Computed values

r2SCAN+rVV10//rev-vdW-DF2 predicts that Rh(PF3)2(a) → Rh(PF3)(a) + PF3(a) on the rhodium (111) surface (remark: the same calculation in rev-vdW-DF2 missed its lab check; an earlier saddle may be higher; the slab's lower magnetic state isn't used; the top lies below the separated reactants or products) has an activation barrier relative to the adsorbed reactant of -0.01 eV.

rev-vdW-DF2//r2SCAN+rVV10 predicts that the reaction O-H* + Ru(chd)(CO)3 → O-Ru(CO)3(chd·H)* (Ru(chd)(CO)3 = tricarbonyl(1,3-cyclohexadiene)ruthenium) at a full inhibitor layer of butylphosphonic acid (bound by BuPO3H2 + OH* → PC4H10O3* + H2O; 0.7 per nm²) on methylated amorphous SiO2 (a model of SiOCH), with 2.8 Si-CH3 and 1.4 OH per nm² (1.45 nm² cell) (remark: not checked against measurements; one patch of a glass that a learned potential made; the slab may have a lower form) has a reaction energy from the separated reactants to the adsorbed products of 1.78 eV.

r2SCAN predicts that an O atom (neighbours In at 2.15 Å (which has 6 O), In at 2.21 Å (5 O), In at 2.34 Å (5 O), In at 2.40 Å (5 O); 2.6 Å from the defect) at interstitial H (charge -1; as H on metal; nearest metals In at 1.9 Å, In at 2.0 Å, In at 2.2 Å, Zn at 2.9 Å and Ga at 3.2 Å) in amorphous In-Ga-Zn-O (In:Ga:Zn = 2:2:1) (remark: such values missed their lab check; a learned potential made the glass; usually not the lowest form at this charge) has a NQCC C_Q for ¹⁷O of 2.61 MHz and a quadrupolar asymmetry of 0.38.

r2SCAN on r2SCAN+rVV10 geometries gives a surface O atom (bonded to Ga and In, and to Ga of the adsorbate; 0.2 Å below the adsorbate-free surface's top heavy atom) beside reacted GaMe3 (split into C2H6Ga (on O) and CH3 (on Ga)) on bare a-InGaZnO4 surface (coverage 0.86 per nm²) (remark: one small patch, and a learned potential made the glass; other products may be lower) a Bader charge on O in the ground state of -1.25 e and a Bader charge of O with the core hole (hole charge included) of -0.77 e.

a mean-field microkinetic model on RPBE//rev-vdW-DF2 (worse than guessing on published processes) predicts that the three-pulse thermal ALD process for RhAl with Rh(CH2CHCH2)3 first, AlCl3 second and H2 third on Al- and Rh-co-terminated RhAl(110) (doses: 10 Pa for 2 s then 100 Pa for 10 s then 100 Pa for 10 s, with 5 s purges) (remark: this model missed its lab check; the model has no sink for the precursor's carbon, so any that stays limits growth; no growth of RhAl; that may be false, as this functional puts deposition too far uphill) has a net Al loading per cycle at T = 400 °C of 0.00 atoms/nm² and a net Rh loading per cycle at T = 400 °C of 0.00 atoms/nm².

HISS predicts that one Cl atom replacing one O atom in amorphous In-Ga oxide (In:Ga atomic ratio 1:2) (at an O site originally bonded to Ga at 1.87 Å, Ga at 1.88 Å, Ga at 2.04 Å) (remark: a learned potential made the glass; not checked against measurements; one site in one model) has a (-1/+1) CTL below the CBM of -0.47 eV.

DD-PBE0 + transition-state theory with r2SCAN prefactors predicts that O-vacancy defect in a-In-Ga-Zn-O of metal composition In:Ga:Zn = 5:1:6 (atomic) (162-atom sample no. 5) (remark: a learned potential made the glass; not checked against measurements) has an activation energy of the defect diffusion coefficient, charge +2, 100–400 °C of 1.06 eV and a log10 D0 (cm²/s), q = +2, 100–400 °C of -1.2.

PBEsol gives the band of the rock of CH3 bonded to Si (mixed with the motion of the slab's own bonds; the higher in wavenumber of 2 such; 3 modes per cell) at the reacting site after the step C-H* + SiMe3(NMe2) → C-SiMe3* + HNMe2 on diamond(111), with one H on each top C atom (0.9 nm² cell) (remark: not checked against measurements; the product may have lower forms; less sure, as it couples to atoms that were held) an out-of-plane IR intensity per cell of 25 km/mol.

B2GP-PLYP-D3(BJ)//ωB97X-D3(BJ) predicts that the gas-phase dissociation AlH3(PMe3) → AlH2(PMe3) + H (remark: not checked against measurements) has a bond dissociation energy at 0 K of 3.54 eV.

B2GP-PLYP-D3(BJ)//ωB97X-D3(BJ) predicts that the electron-induced ion-pair dissociation of gaseous RuF(CO)2 into CO⁺ and RuF(CO)⁻ (remark: not checked against measurements) has an Eth (thermochemical, 0 K) of 14.00 eV.

RPBE ΔSCF on r2SCAN+rVV10 geometries gives a C atom (bonded to 3 H and N; one of 2 alike) of intact adsorbed SiMe3(NMe2) on bare Ir(111) surface (coverage 0.98 per nm²) (remark: its lab check passed, but had no case like this) a C 1s BE (vs. EF, one-point calibration to experiment) of 285.10 eV.

r2SCAN+rVV10//rev-vdW-DF2 predicts that SiH3I adsorbed on the (010) surface of NiSi with mixed Ni/Si termination (lattice parameters b < a < c) (remark: the same calculation in rev-vdW-DF2 missed its lab check on binding energies; some starts fell apart, so it may be short-lived) has an adsorption Gibbs free energy ΔG_ads(T, p) at T = 200 °C and p = 10 Pa, harmonic approximation of -0.12 eV, an adsorption Gibbs free energy ΔG_ads(T, p) at T = 300 °C and p = 10 Pa, harmonic approximation of 0.14 eV and an adsorption Gibbs free energy ΔG_ads(T, p) at T = 400 °C and p = 10 Pa, harmonic approximation of 0.39 eV.